When the gas-phase dissociative electron attachment e⁻ + dmp → (CH3)2NCH2CH2⁻ + CH2 (parent molecule: 3-dimethylaminopropyl radical) is calculated with ωB97M-V//ωB97X-D3(BJ) (remark: not checked against measurements), the 0 K thermochemical limit for the reaction is 4.00 eV. We ran PBE0-D3(BJ)//ωB97X-D3(BJ) on the gas-phase dissociative electron attachment e⁻ + SH(OEt) → S(OEt) + H⁻ (remark: not checked against measurements) and found that its 0 K thermochemical limit for the reaction is 2.55 eV. When the gas-phase dissociative electron attachment e⁻ + Rh(iPr-amd)(CO)2 → Rh(CO)2 + iPr-amd⁻ (iPr-amd: N,N'-diisopropylacetamidinato) is calculated with B2GP-PLYP-D3(BJ)//ωB97X-D3(BJ) (remark: not checked against measurements), the 0 K thermochemical limit for the reaction is 2.34 eV. We ran B2GP-PLYP-D3(BJ)//ωB97X-D3(BJ) on the gas-phase ion-pair formation e⁻ + Sn(allyl)Cl3 → Sn(allyl)Cl2⁺ (rearranged) + Cl⁻ + e⁻ (remark: not checked against measurements) and found that its 0 K thermochemical limit for the reaction is 7.15 eV. We ran PBE0-D3(BJ)//ωB97X-D3(BJ) on e + GaCl2I → I + GaCl2+ + 2e (dissociative ionization, gas phase) (remark: not checked against measurements) and found that its 0 K thermochemical limit for the reaction is 11.07 eV. We ran CCSD(T)//ωB97X-D3(BJ) on the gas-phase dissociative ionization e⁻ + MeNHNH2 → NHMe + NH2⁺ + 2 e⁻ (parent molecule: methylhydrazine) and found that its 0 K thermochemical limit for the reaction is 13.78 eV. We ran CCSD(T)//ωB97X-D3(BJ) on the gas-phase dissociative ionization e⁻ + HNEtMe → CH3NHCHCH3 + H⁺ + 2 e⁻ (parent molecule: ethylmethylamine) and found that its 0 K thermochemical limit for the reaction is 17.48 eV. When the gas-phase dissociative ionization e⁻ + CoMe(CO)2 → CoMe(CO)⁺ + CO + 2 e⁻ is calculated with B2GP-PLYP-D3(BJ)//ωB97X-D3(BJ) (remark: not checked against measurements), the 0 K thermochemical limit for the reaction is 9.11 eV. When the gas-phase EI fragmentation pathway GaH(OH) + e⁻ → [GaH]⁺ + OH + 2e⁻ is calculated with B2GP-PLYP-D3(BJ)//ωB97X-D3(BJ) (remark: not checked against measurements), the 0 K thermochemical limit for the reaction is 11.33 eV. We ran B2GP-PLYP-D3(BJ)//ωB97X-D3(BJ) on the gas-phase dissociative ionization e⁻ + SiMe4 → SiMe3⁺ + CH3 + 2 e⁻ (remark: not checked against measurements) and found that its 0 K thermochemical limit for the reaction is 10.01 eV. When the gas-phase dissociative electron attachment e⁻ + Al(allyl)3 → Al(allyl)2⁻ + allyl is calculated with B2GP-PLYP-D3(BJ)//ωB97X-D3(BJ) (remark: not checked against measurements), the 0 K thermochemical limit for the reaction is 1.50 eV. When the gas-phase dissociative electron attachment e⁻ + InMe(vinyl) → InMe + C2H3⁻ is calculated with PBE0-D3(BJ)//ωB97X-D3(BJ) (remark: not checked against measurements), the 0 K thermochemical limit for the reaction is 0.92 eV. We ran B2GP-PLYP-D3(BJ)//ωB97X-D3(BJ) on the gas-phase dissociative ionization e⁻ + Ni(OH)(acac) → Ni(OH) + acac⁺ (rearranged) + 2 e⁻ (acac: acetylacetonato) (remark: not checked against measurements; spin-contaminated; an electronic state is unsure) and found that its 0 K thermochemical limit for the reaction is 13.01 eV. We ran r2SCAN-D4//ωB97X-D3(BJ) on O⁺ fragment ion production via e⁻ + RuO3F2 → RuO2F2 + O⁺ + 2e⁻ in the gas phase (remark: not checked against measurements; the double hybrid and the other functionals disagree) and found that its 0 K thermochemical limit for the reaction is 16.45 eV. When Cl⁺ fragment ion production via e⁻ + MoCl(CO)3 → Mo(CO)3 + Cl⁺ + 2e⁻ in the gas phase is calculated with r2SCAN-D4//ωB97X-D3(BJ) (remark: not checked against measurements), the 0 K thermochemical limit for the reaction is 16.69 eV. When the gas-phase dissociative electron attachment e⁻ + GeMe2Cl → GeMeCl⁻ + CH3 is calculated with r2SCAN-D4//ωB97X-D3(BJ) (remark: not checked against measurements), the 0 K thermochemical limit for the reaction is 0.57 eV. When the gas-phase dissociative ionization e⁻ + C2H5Br → CH2BrCH2 + H⁺ + 2 e⁻ (parent molecule: bromoethane) is calculated with CCSD(T)//ωB97X-D3(BJ), the 0 K thermochemical limit for the reaction is 17.83 eV. When the gas-phase dissociative ionization e⁻ + C2H5Br → C2H5 + Br⁺ + 2 e⁻ (parent molecule: bromoethane) is calculated with ωB97M-V//ωB97X-D3(BJ), the 0 K thermochemical limit for the reaction is 14.62 eV. We ran B2GP-PLYP-D3(BJ)//ωB97X-D3(BJ) on the gas-phase dissociative ionization e⁻ + SnH3(SMe) → SnH2(SMe) + H⁺ + 2 e⁻ (remark: not checked against measurements) and found that its 0 K thermochemical limit for the reaction is 16.58 eV. When the gas-phase dissociative ionization e⁻ + XeF2 → XeF⁺ + F + 2 e⁻ is calculated with B2GP-PLYP-D3(BJ)//ωB97X-D3(BJ) (remark: not checked against measurements), the 0 K thermochemical limit for the reaction is 12.78 eV. When the gas-phase dissociative electron attachment e⁻ + SiCl(NMe2)2 → SiCl(NMe2) + NMe2⁻ is calculated with r2SCAN-D4//ωB97X-D3(BJ) (remark: not checked against measurements), the 0 K thermochemical limit for the reaction is 1.57 eV. When the gas-phase dissociative electron attachment e⁻ + Al(vinyl)Cl2 → AlCl2 + C2H3⁻ is calculated with B2GP-PLYP-D3(BJ)//ωB97X-D3(BJ) (remark: not checked against measurements), the 0 K thermochemical limit for the reaction is 3.32 eV. We ran B2GP-PLYP-D3(BJ)//ωB97X-D3(BJ) on the electron-induced heterolytic cleavage VO2 → VO⁺ + O⁻ in the gas phase (remark: not checked against measurements) and found that its 0 K thermochemical limit for the reaction is 11.60 eV. We ran PBE0-D3(BJ)//ωB97X-D3(BJ) on the gas-phase dissociative electron attachment e⁻ + MoCpF2 → MoCpF + F⁻ (remark: not checked against measurements; a ground state's spin is unsure) and found that its 0 K thermochemical limit for the reaction is 1.52 eV. When the gas-phase dissociative ionization e⁻ + GeMe3(OCH2CF3) → GeMe2(OCH2CF3)⁺ + CH3 + 2 e⁻ is calculated with B2GP-PLYP-D3(BJ)//ωB97X-D3(BJ) (remark: not checked against measurements), the 0 K thermochemical limit for the reaction is 9.81 eV. When the gas-phase ion-pair formation e⁻ + TeHPh → TePh⁺ + H⁻ + e⁻ is calculated with PBE0-D3(BJ)//ωB97X-D3(BJ) (remark: not checked against measurements), the 0 K thermochemical limit for the reaction is 9.81 eV. When the gas-phase dissociative ionization e⁻ + FeCpH(CO) → FeCpH + CO⁺ + 2 e⁻ is calculated with r2SCAN-D4//ωB97X-D3(BJ) (remark: not checked against measurements), the 0 K thermochemical limit for the reaction is 15.43 eV. When the gas-phase dissociative ionization e⁻ + AlHEt → AlEt⁺ + H + 2 e⁻ is calculated with PBE0-D3(BJ)//ωB97X-D3(BJ) (remark: not checked against measurements), the 0 K thermochemical limit for the reaction is 9.38 eV. When the gas-phase dissociative electron attachment e⁻ + Zn(acac)2 → Zn(acac)⁻ + acac (acac: acetylacetonato) is calculated with B2GP-PLYP-D3(BJ)//ωB97X-D3(BJ) (remark: not checked against measurements), the 0 K thermochemical limit for the reaction is 3.08 eV. When the gas-phase dissociative electron attachment e⁻ + V(OiPr) → V⁻ + OiPr is calculated with ωB97M-V//ωB97X-D3(BJ) (remark: not checked against measurements), the 0 K thermochemical limit for the reaction is 3.32 eV. When the gas-phase dissociative ionization e⁻ + BF3(OMe2) → BF2(OMe2) + F⁺ + 2 e⁻ is calculated with CCSD(T)//ωB97X-D3(BJ) (remark: not checked against measurements), the 0 K thermochemical limit for the reaction is 24.78 eV. When the dissociative (e,2e) reaction of gas-phase SbI yielding Sb⁺ and atomic I is calculated with CCSD(T)//ωB97X-D3(BJ) (remark: not checked against measurements; an atom's spin-orbit lowering may be too small), the 0 K thermochemical limit for the reaction is 10.61 eV.